First-principles data

With HSE06 + SOC, we obtain for electrons in Ba2Ni3O8 in C2/m a thermopower at 900 K for a doping level of 1e+18 cm⁻³ of -821 uV/K, a thermopower at 900 K for a doping level of 1e+19 cm⁻³ of -623 uV/K, a thermopower at 900 K for a doping level of 1e+20 cm⁻³ of -425 uV/K and a thermopower at 900 K for a doping level of 1e+21 cm⁻³ of -231 uV/K.
With r²SCAN+rVV10, we obtain for the Pd (110)/WSe2 monolayer contact a vacuum level shift on adding the 2D layer of -0.312 eV.
With r²SCAN+rVV10, we obtain for P-62m NaO(10-10) on Pn-3m Cu2O(110) a W_sep of 1.69 J m⁻² and an interface dipole barrier of -2.37 eV.
Calculations on SrMnAuP (strontium manganese gold phosphide) in #129 with DFT-r2SCAN yield an EFG Vzz (Au) of 41.2 ×10²¹ V/m², an EFG asymmetry parameter η at the Au site of 0.00, a magnitude of the Au quadrupole coupling constant of 544 MHz and a highest zero-field quadrupole resonance frequency of the Au nuclei of 272 MHz.
Calculations on the Mössbauer hyperfine parameters of 193Ir in Ir-Al compound IrAl3 in #194 with DFT-r2SCAN yield an Ir Mössbauer ΔEQ of 1.68 mm/s, an EFG Vzz (Ir) of 10.9 ×10²¹ V/m² and an EFG asymmetry parameter η at the Ir site of 0.00.
Calculations on anatase (O2Ti) with r²SCAN0 yield a ΔEf of -3.39 eV/atom. When O2Ti (I41/amd) is measured, the formation enthalpy is -939.7 kJ/mol (anatase, 298 K).
Calculations on the Ba-Ag-Al compound Ba3AgAl in #11 with DFT-r2SCAN yield a magnetic moment per atom of 0.00 μB/atom.
With r²SCAN with HSE06 band edges, we obtain for a W atom occupying a Ta lattice site in wolframite-type O4ScTa a number of unpaired electrons in the -1 charge state of 2.
Calculations on DyPt8P2 (dysprosium platinum phosphide) in #12 with DFT-r2SCAN yield an energy of the lowest-lying plasmon of 19.74 eV and a width of the hyperbolic region of 0.00 eV.
Calculations on Hf2AsPS2 in Imm2 with DFT-r2SCAN yield a visible transmittance T_vis at a film thickness of 10 nm of 40 %.
With r²SCAN+U+rVV10, we obtain for K2Hg2NiBr8 (potassium mercury nickel bromide) in #12 an absolute local spin moment on Ni including SOC of 1.64 Bohr magnetons.
Calculations on AgFeO4 (silver iron oxide) in #2 with r²SCAN+U yield a largest on-site spin moment (sphere-integrated) of 3.19 Bohr magnetons.
With HSE06 + SOC, we obtain for Sr2Ca2Bi2S (strontium calcium bismuth sulfide) in #139 a σaa/τ at zero doping and T = 600 K of 0.0017 ×10¹⁸ per Ω m s, a σaa/τ at zero doping and T = 900 K of 0.041 ×10¹⁸ per Ω m s, an intrinsic c-axis conductivity normalised by the relaxation time τ at 600 K of 0.0014 ×10¹⁸ per Ω m s and an intrinsic c-axis conductivity normalised by the relaxation time τ at 900 K of 0.028 ×10¹⁸ per Ω m s.
Calculations on ScFe2C2 (scandium iron carbide) in #70 with r²SCAN + SOC yield a local orbital moment on Fe for spin quantisation along the c axis of 0.005 Bohr magnetons.
With r²SCAN+U shifted to the HSE06 gap, we obtain for AgCrF2O2 in #11 a linear absorption coefficient (direct transitions, 589 nm) of 20 per μm.
With r²SCAN with HSE06 band edges, we obtain for Ag on Mg's site in AgMgAsO4 in I-4 (in equilibrium with the phases into which the crystal would decompose) (remark: further charges may be stable) a defect formation energy E^f for a mid-gap Fermi level of 0.66 eV.
With r²SCAN+rVV10, we obtain for Pn-3m Cu2O(110) on Cmc21 BaMgF4(010) an interface dipole barrier of 0.35 eV.
Calculations on MnV4O12 in C2 (at 300 K) with r²SCAN+U yield a phonon frequency below which 50% of the heat is carried for a grain size of 100 nm of 66 1/cm.
With DFT-r2SCAN, we obtain for B2Ce3Ir2N3 in #139 a mean Bader basin volume V_Bader of Ce of 18.3 Å³, a mean Bader basin volume V_Bader of Ir of 17.0 Å³, a mean Bader basin volume V_Bader of B of 4.9 Å³ and a mean Bader basin volume V_Bader of N of 14.9 Å³.
Calculations on Pr6RhBr10 (praseodymium rhodium bromide) in #2 with r²SCAN+rVV10 (remark: 4f levels left out) yield an energy above the convex hull of 20 meV atom⁻¹, a calculated density of 4.98 g cm⁻³ and a net magnetisation without the 4f contribution of 0.00 μB per formula unit.
Calculations on Mg on Sc's site in Ba3Sc4O9 in R-3m (site 6c at 0 0 0.28, in the growth that favours it most) with r²SCAN with HSE06 band edges yield a defect formation energy E^f for a mid-gap Fermi level of -0.39 eV.
With HSE06 + SOC, we obtain for loellingite As2Fe an intrinsic Seebeck coefficient at 600 K with DOS scattering of 770 uV/K.
Calculations on the Mössbauer hyperfine parameters of 193Ir in Ti-Ni-Ir compound Ti6Ni5Ir in #12 with DFT-r2SCAN yield an Ir Mössbauer ΔEQ of -1.90 mm/s, an EFG Vzz (Ir) of -12.2 ×10²¹ V/m² and an EFG asymmetry parameter η at the Ir site of 0.19.
With r²SCAN + SOC, we obtain for the Mn-Ru-Pt-Al compound MnRuPtAl in #216 a MAE/V of 0.34 MJ/m³ and a magnetocrystalline anisotropy energy of 0.12 meV per magnetic atom.
Calculations on BaSrAl4O8 in Imm2 with DFT-r2SCAN (remark: signs depend on the cell's orientation) yield a r23^ion of 0.00 pm/V and a r33^ion of -0.44 pm/V.
With DFT-r2SCAN, we obtain for AgBiIn4S8 (silver bismuth indium sulfide) in #160 a root-mean-square displacement of Ag along one axis at 298 K of 0.143 Å, a root-mean-square displacement of Bi along one axis at 298 K of 0.114 Å, a root-mean-square displacement of In along one axis at 298 K of 0.115 Å and a root-mean-square displacement of S along one axis at 298 K of 0.107 Å.
With DFT-r2SCAN, we obtain for the V-Fe-Pt compound V2FePt8 in #12 an EFG asymmetry parameter η at the V site of 0.23.
With r²SCAN+rVV10, we obtain for SrAuNpTe3 (strontium gold neptunium telluride) in #63 an EFG Vzz (Au) of -6.86 ×10²¹ V/m² and an EFG asymmetry parameter η at the Au site of 0.94.
Calculations on EuCd2P2 (europium cadmium phosphide) in #164 with r²SCAN+U yield a paramagnetic Curie temperature θp of 14 K.
Calculations on PbBi6Te10 (lead bismuth telluride) in #166 with r²SCAN+rVV10 yield a root-mean-square displacement of Pb along one axis at 298 K of 0.119 Å, a root-mean-square displacement of Bi along one axis at 298 K of 0.117 Å and a root-mean-square displacement of Te along one axis at 298 K of 0.106 Å.
With DFT-r2SCAN, we obtain for Hf6IrSe2 (hafnium iridium selenide) in #189 an EFG Vzz (Ir) of 26.7 ×10²¹ V/m², an EFG asymmetry parameter η at the Ir site of 0.00, a magnitude of the Ir quadrupole coupling constant of 526 MHz and a highest zero-field quadrupole resonance frequency of the Ir nuclei of 263 MHz.
Calculations on Sr2Ir3O9 (strontium iridium oxide) in #197 with DFT-r2SCAN yield a Fermi-level DOS including spin-orbit effects of 0.34 per eV per atom.